Task: estimate the RPBE//rev-vdW-DF2 result for the reaction BF3* → BF2* + F* on Ir(211).
Answer: energy of the activated complex relative to the reactant in the gas phase 0.63 eV